Computed values

| formula | system | method | remark | log10 of the reverse reaction rate per site in s⁻¹ at unit coverages and 300 °C |
|---|---|---|---|---|
| NH$_3$* + F* → NH$_2$* + HF* on Ru(0001) predosed to 11.8 F per nm² | 1.02 nm² cell | harmonic transition-state theory on r²SCAN+rVV10//rev-vdW-DF2 | the same calculation in rev-vdW-DF2 missed its lab check on clean surfaces' barriers; an adsorbed state may be short-lived | 2.8 |